B5N3PAs (space group Imm2, #44) by PBEsol (remark: doubtful: the gap is so narrow that the bands may be inverted) => effective mass of electrons 0.25 mₑ